First-principles data

formula; symmetry; theory; result
Ca3ScIn4; P4/mmm; DFT-r2SCAN; "3d-projected local density of states at the Fermi level per eV per calcium atom 0.28; 3d-projected local density of states at the Fermi level per eV per scandium atom 0.93; 5s-projected local density of states at the Fermi level per eV per indium atom 0.035; 5p-projected local density of states at the Fermi level per eV per indium atom 0.37"
CuV3O8; Cm; DFT-r2SCAN; "3d-projected local density of states at the Fermi level per eV per copper atom 2.06; 3d-projected local density of states at the Fermi level per eV per vanadium atom 0.42; 2p-projected local density of states at the Fermi level per eV per oxygen atom 0.096"